Simulation summary

reaction intermediate of MoCl4 + AlH3 → MoHCl3 + AlH2Cl (ligand exchange, gas phase), S = 1, with both the original and the newly formed bonds
functional: ωB97X-D3(BJ)
entropy minus the summed entropies of the isolated reactants, all at 1 bar and 298 K: -129.2 J/(mol K)
length of the additional Mo-Al bond between the two reactants: 2.96 Å
Mo–Al Mayer BO (additional inter-reactant bond): 0.27
Σq_Hirshfeld (atoms of reactant 1): 0.00 e
fragment spin population of reactant 1: 1.97

polar orthorhombic (Pca21) Hf0.5Zr0.5O2 with Y on 3.12% of the cation sites, Sc on 3.12% of the cation sites and compensating vacancies on 1.56% of the O sites, stress-free, one quasi-random Hf15Zr15YScO63 cell
functional: HSE06 on r²SCAN+rVV10 geometries
remark: not checked against measurements
computed energy gap (counting any defect levels): 5.04 eV

BH2OC(CH3)(CHC(CH3)(O))(ads) → BHOC(CH3)(CHC(CH3)(O))(ads) + H(ads) on Ru(10-15)
functional: optB88-vdW//rev-vdW-DF2
remark: the same calculation in rev-vdW-DF2 missed its lab check
intrinsic activation energy of the surface step, from the adsorbed reactant: 0.09 eV
TS energy vs. gas-phase reactant: -2.83 eV

cubic Rh (metallic rhodium) (Fm-3m), freestanding 1.76 nm thick membrane with (111) surface orientation, made, 8 atomic planes, ordered array of 8 O adatoms per nm² on the upper surface, at 300 K, current flow in the [10-1] direction
functional: r2SCAN
remark: not checked against measurements; magnetic here, unlike the bulk, perhaps spuriously; functionals differ widely on its moments
ballistic conductance per unit width: 34.3 G₀/nm
ballistic conductance per unit area: 1.51 ×10¹⁵ S/m²
Sharvin conductance per unit area relative to the bulk value: 0.653
bulk-normalized conductivity (CRTA, same τ as bulk): 0.446
majority-spin fraction of the ballistic conductance: 50 %

the reaction SiCl* → Cl* + Si* on Si-terminated IrSi(011) (axes b < a < c)
functional: r²SCAN+rVV10//rev-vdW-DF2
remark: not checked against measurements
reaction energy for separately adsorbed reactants and products: -0.24 eV

the gas-phase reaction AlCl2(O2CH) → AlCl2 + O2CH
functional: ωB97M-V//PBE0-D3(BJ)
remark: not checked against measurements
bond-breaking enthalpy at 298 K: 577.5 kJ mol⁻¹
ΔG (298 K, 1 bar): 521 kJ mol⁻¹
ΔG (500 K, 1 bar): 482 kJ mol⁻¹
ΔG (700 K, 1 bar): 444 kJ mol⁻¹

a-InGaZnO (In:Ga:Zn = 1:3:2), O atom (bonded to 1 In, 1 Ga and 1 Zn; to 1 In, 2 Ga and 1 Zn without the defect; 3.87 Å from the defect) at an O vacancy (charge +2; the missing O was bonded to 1 In, 1 Ga and 1 Zn; nearest metals In at 2.2 Å, Ga at 2.5 Å, Zn at 2.7 Å, Zn at 3.0 Å and Ga at 3.8 Å)
functional: HSE06 on r²SCAN geometries
remark: such values missed their lab check; a learned potential made the glass; includes a lasting rearrangement of the glass
¹⁷O quadrupole coupling C_Q (eQV_zz/h): 2.99 MHz

wurtzite GaN with Mg on 12.5% of the cation sites and Si on 12.5% of the cation sites, stress-free, one quasi-random Ga36Mg6Si6N48 cell
functional: r2SCAN
remark: not checked against measurements
open-circuit LA velocity along c, v_L^D: 8.32 km/s